Calculated properties

With r²SCAN, we obtain for Ba2CuZn (space group R3m) (1.5 GPa) a volume of 34.8 Å³/atom.

Calculations on Mg2Ga3AlO8 (space group R3m) with PET-OMAD-S (machine-learned potential) yield a bulk modulus of 174 GPa.